Task: estimate the r2SCAN+D3(BJ) result for an atomically thin sheet of PbHgTe₂ (lead mercury telluride) (untwisted bilayer, Te facing a hollow of the other layer) (remark: doubtful).
Answer: VBM depth below vacuum 5.32 eV